Simulation summary

CaCuSF (space group P4/nmm, No. 129), manganese substitutional on copper by r2SCAN with HSE06 band edges => N_unpaired (q = +1) 5, N_unpaired (q = 0) 4, N_unpaired (q = -1) 3
stannite-type Cu2CdSiTe4, phosphorus substitutional on silicon by r2SCAN+rVV10 with HSE06 band edges => N_unpaired (q = +1) 0.00, N_unpaired (q = 0) 1, N_unpaired (q = -1) 0.00
AlSiP (space group P3m1, No. 156), oxygen substitutional on phosphorus, 1b site (1/3, 2/3, 0.09) by r2SCAN with HSE06 band edges => N_unpaired (q = +1) 0.00, N_unpaired (q = 0) 1
Ge5Si11 (space group Cm), Si vacancy, site 2a at 1.0 0 0.5 by r2SCAN with HSE06 band edges => N_unpaired (q = 0) 2
Au(SeO3)Cl (space group P-1, No. 2), chlorine-site vacancy, 2i site at (0.27, 0.2, 0.43) by r2SCAN+rVV10 with HSE06 band edges (remark: further charges may be stable) => N_unpaired (q = +1) 0.00, N_unpaired (q = 0) 1
RbCdCl3 (space group Pnma, No. 62), silver substitutional on cadmium by r2SCAN+rVV10 with HSE06 band edges => N_unpaired (q = 0) 1, N_unpaired (q = -1) 0.00
Y6TeO12 (space group R-3), N on O's site, site 18f at 0.04 0.18 0.89 by r2SCAN with HSE06 band edges => N_unpaired (q = +1) 2, N_unpaired (q = 0) 1, N_unpaired (q = -1) 0.00
FePS (space group P21/c, No. 14), iron-site vacancy by r2SCAN with HSE06 band edges (remark: further charges may be stable) => N_unpaired (q = +3) 1, N_unpaired (q = +2) 0.00, N_unpaired (q = +1) 1, N_unpaired (q = 0) 2
LiScO2 (space group I41/amd), Li on Sc's site by r2SCAN with HSE06 band edges (remark: further charges may be stable) => N_unpaired (q = +2) 0.00, N_unpaired (q = -1) 1, N_unpaired (q = -2) 0.00
OsSbSe (space group P21/c, No. 14), osmium-site vacancy by r2SCAN with HSE06 band edges (remark: further charges may be stable) => N_unpaired (q = 0) 0.00, N_unpaired (q = -1) 1, N_unpaired (q = -2) 0.00, N_unpaired (q = -3) 1
Mg3WN4 (space group Pmn21, No. 31), tungsten self-interstitial by r2SCAN with HSE06 band edges => N_unpaired (q = +5) 1, N_unpaired (q = +4) 0.00, N_unpaired (q = +3) 1, N_unpaired (q = +2) 2, N_unpaired (q = +1) 1, N_unpaired (q = 0) 0.00
BaO2 (space group C2/c, No. 15), barium-site vacancy by r2SCAN with HSE06 band edges (remark: further charges may be stable) => N_unpaired (q = -1) 1, N_unpaired (q = -2) 0.00